Computed values

We ran DFT-r2SCAN on Mg2VB6 (R-3m) and found that its shear modulus μ is 168 GPa and its Young modulus is 382 GPa. When ZnPdF6 (R-3) is calculated with r2SCAN+rVV10, the shear modulus μ is 32 GPa and the Young modulus is 79 GPa. We ran DFT-r2SCAN on SrRuSn4 (I4/mcm) and found that its shear modulus μ is 33 GPa and its Young modulus is 81 GPa. We ran DFT-PBE on Nb7B4C4 (Immm) and found that its shear modulus μ is 190.2 GPa and its Young modulus is 466 GPa.